DFT results

A C atom (bonded to 3 Si at 1.86 to 1.95 Å and 1 P at 1.89 Å; bonded to the added P; 1.4 Å into the 4H-SiC from the interface at the Si face (0001) of 4H-SiC) at a Si dangling bond (backed by three C) with P in place of the Si (charge 0; 0.6 Å into the 4H-SiC from the interface at the Si face (0001) of 4H-SiC) in a stack of SiO₂ on 4H-SiC(0001) and (000-1) was studied in DFT-HSE06 (remark: one small model of the interface), where its ground-state IAO charge of C equals -0.95 e.
H/β-Si₃N₄(0001) (reconstructed, no other adsorbates, H coverage 9.3 nm⁻²) (1.50 nm² cell) was studied in r²SCAN+rVV10 (remark: a rebuilt layer, which a real surface needn't reach; from a provisional projection), where its pre-modification mean ICOHP of the back bonds to N that survive, at surface Si that becomes bonded to 1 added H equals -8.58 eV and its average Si-N back-bond ICOHP after surface modification (unbroken bonds, surface Si with 1 added H) equals -7.84 eV.